PBE0-D3(BJ)//ωB97X-D3(BJ) gives the gas-phase dissociative ionization e⁻ + ZnMeCl → ZnMe⁺ + Cl + 2 e⁻ (remark: not checked against measurements) a minimum energy thermochemically required for the reaction at 0 K of 11.92 eV.

PBE0-D3(BJ)//ωB97X-D3(BJ) gives the O⁺ + Te + 2e⁻ channel in the electron ionization of gas-phase TeO (remark: not checked against measurements) a minimum energy thermochemically required for the reaction at 0 K of 17.51 eV.

r²SCAN-D4//ωB97X-D3(BJ) gives the gas-phase dissociative ionization e⁻ + Si(O)MeCl → Si(O)Me⁺ + Cl + 2 e⁻ (remark: not checked against measurements) a minimum energy thermochemically required for the reaction at 0 K of 12.77 eV.

CCSD(T)//ωB97X-D3(BJ) predicts that the reaction MoSF₄(g) + e⁻ → MoSF₃⁺(g) + F⁻(g) + e⁻ (remark: not checked against measurements; some of this molecule's thresholds have a large triples correction) has a minimum energy thermochemically required for the reaction at 0 K of 9.60 eV.

r²SCAN-D4//ωB97X-D3(BJ) gives the reaction RuCl(CO)(g) + e⁻ → Ru(CO)(g) + Cl⁻(g) (remark: not checked against measurements; a ground state's spin is unsure) a minimum energy thermochemically required for the reaction at 0 K of 0.04 eV.

B2GP-PLYP-D3(BJ)//ωB97X-D3(BJ) predicts that dissociative ionization of gaseous SnCl₄(PH₃) into SnCl₃(PH₃) + Cl⁺ + 2 e⁻ by electron impact (remark: not checked against measurements) has a minimum energy thermochemically required for the reaction at 0 K of 16.27 eV.

r²SCAN-D4//ωB97X-D3(BJ) gives dissociative ionization of gaseous SiF₂I₂ into SiFI₂ + F⁺ + 2 e⁻ by electron impact (remark: not checked against measurements) a minimum energy thermochemically required for the reaction at 0 K of 23.80 eV.

ωB97M-V//ωB97X-D3(BJ) predicts that the reaction SnFCl₂(g) + e⁻ → SnFCl⁺(g) + Cl⁻(g) + e⁻ (remark: not checked against measurements) has a minimum energy thermochemically required for the reaction at 0 K of 8.55 eV.

r²SCAN-D4//ωB97X-D3(BJ) gives the gas-phase ion-pair formation e⁻ + MoCpH2 → MoCpH⁺ + H⁻ + e⁻ (remark: not checked against measurements) a minimum energy thermochemically required for the reaction at 0 K of 8.41 eV.

ωB97M-V//ωB97X-D3(BJ) predicts that gas-phase HfF₂(OH)⁺ production via e⁻ + HfF₂(OH)₂ → HfF₂(OH)⁺ + OH + 2e⁻ (remark: not checked against measurements) has a minimum energy thermochemically required for the reaction at 0 K of 13.17 eV.

B2GP-PLYP-D3(BJ)//ωB97X-D3(BJ) gives gas-phase negative ion formation via e⁻ + ZrHCl₂ → ZrHCl⁻ + Cl (remark: not checked against measurements) a minimum energy thermochemically required for the reaction at 0 K of 4.33 eV.

B2GP-PLYP-D3(BJ)//ωB97X-D3(BJ) gives the gas-phase ion-pair formation e⁻ + Cu(NH2)2 → Cu(NH2)⁺ + NH2⁻ + e⁻ (remark: not checked against measurements; the double hybrid and the other functionals disagree) a minimum energy thermochemically required for the reaction at 0 K of 9.21 eV.

ωB97M-V//ωB97X-D3(BJ) predicts that the gas-phase dissociative electron attachment e⁻ + Ru(CO)2(PMe3) → Ru(CO)(PMe3)⁻ + CO (remark: not checked against measurements) has a minimum energy thermochemically required for the reaction at 0 K of 1.35 eV.

ωB97M-V//ωB97X-D3(BJ) gives the gas-phase dissociative ionization e⁻ + nPrCHO → CH2CHO + C2H5⁺ + 2 e⁻ (parent molecule: butanal) a minimum energy thermochemically required for the reaction at 0 K of 11.45 eV.

CCSD(T)//ωB97X-D3(BJ) gives the gas-phase ion-pair formation e⁻ + tBuSH → (CH3)2CSH⁺ + CH3⁻ + e⁻ (parent molecule: tert-butanethiol) (remark: not checked against measurements) a minimum energy thermochemically required for the reaction at 0 K of 9.96 eV.

r²SCAN-D4//ωB97X-D3(BJ) predicts that the gas-phase dissociative electron attachment e⁻ + TiMe2 → TiMe⁻ + CH3 (remark: not checked against measurements) has a minimum energy thermochemically required for the reaction at 0 K of 2.00 eV.